Calculations on the (100) surface of Sr3In2Sn2 (Immm) (11.4 Å film) with r2SCAN meta-GGA yield a density of states within about 0.2 eV of the Fermi level of 0.818 states/eV per atom.
With HSE06 hybrid DFT, we obtain for a (001) slab of Ag4Cu5 (P-1, No. 2) (17.5 Å film) a density of states within about 0.2 eV of the Fermi level of 0.239 states/eV per atom.
With AM05, we obtain for a (100) slab of Sc4TiO4Se4 (C2/m, No. 12) (13.1 Å film) a density of states within about 0.2 eV of the Fermi level of 0.171 states/eV per atom.
With PBEsol+D3(BJ), we obtain for a (100) thin film of BaIn3Bi (about 7 Å thick, with Ga for the outermost In) a density of states within about 0.2 eV of the Fermi level of 0.494 states/eV per atom.
Calculations on a (101) film of Zr4GaSi (about 8 Å thick (on the ordered crystal's own axes), with Al for the outermost Ga) with optPBE-vdW yield a density of states within about 0.2 eV of the Fermi level of 0.954 states/eV per atom.
Calculations on a (10-10) slab of GaAl2C (P63/mmc, No. 194) (13.2 Å film) with GAM yield a density of states within about 0.2 eV of the Fermi level of 0.198 states/eV per atom.
Calculations on a (010) slab of Sc2RuGeSi (C2/m, No. 12) (8.1 Å film) with HISS yield a density of states within about 0.2 eV of the Fermi level of 0.598 states/eV per atom.
With r2SCAN+rVV10, we obtain for La5Cu4Zn (P4/mmm, No. 123) a density of states within about 0.2 eV of the Fermi level of 0.862 states/eV per atom.
Calculations on a (010) slab of Ga (Cmcm, No. 63) (16.0 Å film) with GGA-PBEsol yield a density of states within about 0.2 eV of the Fermi level of 0.382 states/eV per atom.
With r2SCAN meta-GGA, we obtain for a (10-10) slab of Sr2Cu3Al6 (P-62m, No. 189) (20.1 Å film) (remark: doubtful) a density of states within about 0.2 eV of the Fermi level of 0.320 states/eV per atom.
Calculations on a (110) slab of Mg4La2PtAg (Amm2, No. 38) (3.9 Å film) with HSEsol yield a density of states within about 0.2 eV of the Fermi level of 0.704 states/eV per atom.
Calculations on a (101) slab of Ca4PtAu (P4/mmm, No. 123) (16.2 Å film) with vdW-DF-C09 yield a density of states within about 0.2 eV of the Fermi level of 0.388 states/eV per atom.